compound  symmetry  method  remark  average volume per atom [Å3/atom]
CrEuO3  #62  DFT (PBEsol)  not the ground state  10.9
Al8AgCuIr2Sc4  #8  r2SCAN meta-GGA  -  17.1
Cd3S2Se  C2/c  r2SCAN meta-GGA  -  21.2
Pt3Co5Ge4  #6  PET-OMat-S (machine-learned potential)  -  13.3
Sb2Ga2STe5  #8  r2SCAN+D3(BJ)  -  28.9
Ag2SrGeS4  #23  HSE06 hybrid DFT  -  22.9
CuAg3Al3  R3  r2SCAN meta-GGA  -  15.5
ordered MgTe0.25S0.75  #8  HSE06 hybrid DFT  -  25.1